Crystal & Symmetry & Method & Remark & Electron effective mass [m_e] \\
\hline
Ag$_{2}$S$_{2}$SiTe$_{2}$Zn & C2, no. 5 & DFT-PBEsol & - & 0.12 \\
AlO$_{2}$Rb & I$\bar{4}$2d, no. 122 & DFT-PBEsol & - & 0.37 \\
Cl$_{4}$Cs$_{2}$I$_{2}$Te & I4/m, no. 87 & r²SCAN-L & - & 0.42 \\
Ca$_{2}$Cl$_{2}$Te & P$\bar{3}$m1, no. 164 & WC & - & 0.52 \\
BiBr$_{5}$IInRb$_{2}$ & P1, no. 1 & DFT-r2SCAN & - & 0.34 \\
Ag$_{2}$BGaSSe$_{3}$ & P1, no. 1 & r²SCAN+D3(BJ)-ATM & - & 0.16 \\
Al$_{2}$RuTi & F$\bar{4}$3m, no. 216 & DFT-PBEsol & - & 0.42 \\
Mg3ZnSn2O8 & R-3m & BLYP & - & 0.27 \\
CaO$_{4}$Zn$_{3}$ & P$\bar{4}$3m, no. 215 & DFT-PBEsol & - & 0.25 \\
GaAl2BN4 & I-4 & DFT (LDA) & - & 0.45 \\
Al$_{3}$AsP$_{2}$ & C222, no. 21 & DFT-PBEsol & - & 0.30 \\
ordered Cs$_{0.5}$Rb$_{0.5}$LiS & P4mm, no. 99 & DFT-r2SCAN & doubtful & 0.52 \\